At the DFT-r2SCAN level, Mn3Fe3Co2Ni4 (P2/m) (on the lattice of Mn3Fe3Pt2Ni4) shows a magnetic moment of 2.18 Bohr magnetons per atom.